DFT results

PBEsol gives ordered In0.5Ga0.5Bi (space group #160) (lattice fixed to that of InGaSb2) a total DOS at the Fermi energy of 0.089 states/eV per atom.
LDA predicts that zirconium diselenide (space group #164) (under 3 GPa pressure) has a K0 of 58 GPa.